amorphous InGaZnO4 (cooled at 270 K/ps), Zn atom (bonded to 4 O; 2.68 Å from the defect) at interstitial H (charge +1; as a hydroxyl; nearest metals Zn at 2.2 Å, Ga at 2.4 Å, Zn at 2.6 Å, Zn at 2.7 Å and In at 2.7 Å); HSE06 on r2SCAN geometries (remark: such values missed their lab check; a learned potential made the glass); nuclear quadrupole coupling constant C_Q of ⁶⁷Zn: 23.3 MHz